Simulation summary

r²SCAN+rVV10 gives a free-standing (101) film of 8 cation layers cut from polar orthorhombic (Pca21) HfO2 (polar axis c, with 3 × (O replaced by 2 F) on each face per 36 Å² cell) (remark: not checked against measurements; it may have no barrier to the lower form; only metastable) a mean bond length of O bound to 3 cations (at the polarization's positive face) of 2.06 Å and a mean Bader charge of O bound to 3 cations (at the polarization's positive face) of -1.26 e.
r²SCAN+rVV10 gives a free-standing (0001) film of 7 cation layers cut from wurtzite (P63mc) ZnO (bare) (remark: not checked against measurements) a mean bond length of O bound to 3 cations (at the polarization's negative face) of 1.89 Å and a mean Bader charge of O bound to 3 cations (at the polarization's negative face) of -1.16 e.
r²SCAN+rVV10 predicts that a substrate-free Hf0.5Zr0.5O2 film with a thickness of 12 cation layers, cut parallel to the (001) plane of the polar Pca21 crystal (spontaneous polarization along c, Hf/Zr/Hf/Zr plane sequence, 2 H2O/26 Å² adsorbed on each face, 1 H⁺/26 Å² shifted from the + face to the − face) (remark: not checked against measurements) has a mean bond length of O bound to 3 cations (at the polarization's negative face) of 2.10 Å, a mean Bader charge of O bound to 3 cations (at the polarization's negative face) of -1.31 e, a mean bond length of O bound to 4 cations (at the polarization's negative face) of 2.19 Å, a mean Bader charge of O bound to 4 cations (at the polarization's negative face) of -1.34 e, a mean bond length of OH bound to 1 cation (at the polarization's negative face) of 2.14 Å and a mean Bader charge of OH bound to 1 cation (at the polarization's negative face) of -0.69 e.
r²SCAN+rVV10 predicts that a free-standing (011) film of 8 cation layers cut from polar orthorhombic (Pca21) ZrO2 (polar axis c, with 1 H2O taken up on each face and 1 × (H⁺ taken off on the positive face and H⁺ added on the negative face) per 38 Å² cell) (remark: not checked against measurements) has a mean bond length of O bound to 3 cations (at the polarization's negative face) of 2.11 Å, a mean Bader charge of O bound to 3 cations (at the polarization's negative face) of -1.31 e, a mean bond length of OH bound to 1 cation (at the polarization's negative face) of 2.04 Å, a mean Bader charge of OH bound to 1 cation (at the polarization's negative face) of -0.66 e, a mean bond length of OH bound to 2 cations (at the polarization's negative face) of 2.23 Å and a mean Bader charge of OH bound to 2 cations (at the polarization's negative face) of -0.71 e.
r²SCAN+rVV10 gives a free-standing slab model of the anatase (I41/amd) TiO2 (100) surface containing 8 cation layers (2×1 in-plane cell, uptake of 4 HF per face per 72 Å²) (remark: not checked against measurements) a mean bond length of O bound to 3 cations (at the surface) of 1.95 Å, a mean Bader charge of O bound to 3 cations (at the surface) of -1.18 e, a mean bond length of OH bound to 2 cations (at the surface) of 2.00 Å, a mean Bader charge of OH bound to 2 cations (at the surface) of -0.60 e, a mean bond length of H2O bound to 1 cation (at the surface) of 2.16 Å and a mean Bader charge of H2O bound to 1 cation (at the surface) of 0.07 e.
r²SCAN+rVV10 predicts that an isolated slab of 6 cation layers cut parallel to the (001) plane of β-Ga2O3 (space group C2/m) (indexing cell 12.2 × 3.0 × 5.8 Å, surface cell 2×1, H2O coverage per face: 2 per 37 Å²) (remark: not checked against measurements) has a mean bond length of O bound to 3 cations (at the surface) of 1.86 Å, a mean Bader charge of O bound to 3 cations (at the surface) of -1.29 e, a mean bond length of O bound to 4 cations (at the surface) of 2.01 Å, a mean Bader charge of O bound to 4 cations (at the surface) of -1.32 e, a mean bond length of OH bound to 1 cation (at the surface) of 1.83 Å and a mean Bader charge of OH bound to 1 cation (at the surface) of -0.66 e.
r²SCAN+rVV10 predicts that a (-201)-cut slab of θ-Al2O3 (C2/m) with 6 cationic layers and vacuum on both sides (indices defined for lattice constants 11.8, 2.9, 5.6 Å, nothing adsorbed) (remark: not checked against measurements) has a mean bond length of O bound to 3 cations (at the surface) of 1.80 Å and a mean Bader charge of O bound to 3 cations (at the surface) of -1.65 e.
r²SCAN+rVV10 predicts that a free-standing (110) film of 9 cation layers cut from cubic (fluorite, Fm-3m) CeO2 (bare) (remark: not checked against measurements) has a mean bond length of O bound to 3 cations (at the surface) of 2.31 Å and a mean Bader charge of O bound to 3 cations (at the surface) of -1.16 e.
r²SCAN+rVV10 gives a free-standing (0001) film of 4 cation layers cut from hexagonal (P-3m1) La2O3 (clean surfaces, biaxial strain ε = +2%, indices of the 3.9 × 3.9 × 6.1 Å bulk cell) (remark: not checked against measurements) a mean bond length of O bound to 3 cations (at the surface) of 2.38 Å and a mean Bader charge of O bound to 3 cations (at the surface) of -1.38 e.